First-principles data

* NbSi2 (P6_222, No. 180), Ir diffusion by exchange with a vacancy, substitutional on the Si site, paired with V_Si: PBEsol on r2SCAN geometries (remark: not checked against measurements) solute-vacancy binding energy (positive if they attract) 0.63 eV
* aqueous half-reaction [MoO2F(OH)(H2O)2] + e⁻ ⇌ [MoOF(OH)3(H2O)]⁻: r2SCAN-D4/SMD//B3LYP-D4 with 12 explicit outer waters (remark: the method's mean absolute error on like measurements is 0.30 V) standard reduction potential vs SHE -0.39 V
* tetragonal (P42/nmc) Hf0.5Zr0.5O2 with Sc on 3.12% of the cation sites and P on 3.12% of the cation sites, stress-free, one quasi-random Hf15Zr15ScPO64 cell: r2SCAN meta-GGA (remark: the same calculation in r2SCAN+rVV10 missed its lab check) energy relative to the polar Pca21 phase -14.2 meV per formula unit
* TiN/o-Hf0.5Zr0.5O2/TiN stack in short circuit ((001)-oriented Pca2_1 film, Ti-terminated (111) electrodes), 8 cation planes thick, ordered alloy, rock-salt TiN strained to fit the film, single domain, polarization counted from cubic fluorite, with Sn in place of all the outermost cations at its top interface, polarized toward the top interface, planes counted from the interface that the polarization points away from: r2SCAN+rVV10 (remark: not checked against measurements; an interface reacted) density of states at the Fermi level in cation plane 7 0.011 per eV per cation, density of states at the Fermi level in cation plane 8 0.095 per eV per cation
* CoSi2 (Fm-3m, No. 225), random substitution of cobalt by iridium, Co-site fraction 36%, overall site fraction 12.1/100, no phonons, direction-averaged: LDA + Kubo-Greenwood on PBEsol geometries (remark: a cell changed shape, which a film might not allow) residual resistivity 44.4 μΩ cm, residual resistivity per defect concentration 3.7 μΩ cm per % of sites
* GaAlSb2 (P-4m2, No. 115), point defect As_Ga, chemically ordered alloy: HSE06 hybrid DFT (remark: a charge may not be stable) highest stable charge 2 e
* rutile GeO2 (P42/mnm), Pd on Ge's site: DD-RSH-CAM distance from the Pd atom to its nearest neighbour, O (charge 0) 1.94 Å, displacement of the Pd atom from the lattice site (charge 0) 0.00 Å, distance from the Pd atom to its nearest neighbour, O (charge -1) 1.97 Å, displacement of the Pd atom from the lattice site (charge -1) 0.00 Å, distance from the Pd atom to its nearest neighbour, O (charge -2) 2.09 Å, displacement of the Pd atom from the lattice site (charge -2) 0.00 Å
* HfZrO4 (Cmmm, No. 65), point defect Y_Hf: HSE06 hybrid DFT (remark: a lower state may be missing; the host's gap may be too narrow; not checked against measurements) transition level above valence band (+1/-1) 0.42 eV, transition level below conduction band (+1/-1) 4.94 eV
* reaction Ir(Me-amd)(CO)2* → Ir(CO)2* + Me-amd* on Ir(111) precovered with 6.2 CH3 per nm², 1.61 nm² cell, Me-amd: N,N'-dimethylacetamidinate: harmonic transition-state theory on RPBE//rev-vdW-DF2 (remark: a lower path may have been missed; the saddle is mainly another motion than the bond's breaking; may be too fast, as any rise to the separated fragments isn't counted) log10 of the reaction probability per collision from the gas (300 °C, if the layer doesn't block it) -37.4
* hydroxylated α-cristobalite SiO2(101) (single silanols, 4.9 OH/nm²), band of the bend of NH bonded to N and Ru (mixed with the twist of NH2 bonded to N and Ru; the higher in wavenumber of 2 such; one mode per cell) at the reacting site after the step O-Ru(EtCp)* + N2H4 → O-Ru(NHNH2)* + EtCpH (earlier: Ru(EtCp)(dmpd) binds at O-H and loses dmpd as Hdmpd; dmpd = 2,4-dimethylpentadienyl), slab model with a cell area of 1.6 nm²: r2SCAN+rVV10 (remark: the product may have lower forms) share of the named motion in the band 63 %
* anosovite-type Ta3N5, point defect Ce_Ta, occupying the 4c position with 6 neighbouring N at an average of 2.08 Å, chemical potentials -3.1 eV (Ce) and -1.68 eV (Ta) measured from their elemental values: r2SCAN with HSE06 band edges (remark: not checked against measurements) formation energy with Fermi level at valence band top (charge +3) 0.25 eV, formation energy with Fermi level at valence band top (charge +2) 0.99 eV, formation energy with Fermi level at valence band top (charge -1) 3.37 eV, formation energy with Fermi level in mid gap 2.23 eV
* GaF3(01-12) with one added GaF3 unit, ligand transfer F* + HCl → Cl* + HF, which hands Cl to the added Ga atom (originally bonded to 6 F), 2.01 nm² cell: HSE06-D3(BJ)//r2SCAN+rVV10 (remark: not checked against measurements; a surface atom is also pulled from its site) reaction energy (from the separated reactants to the adsorbed products, before desorption) -1.43 eV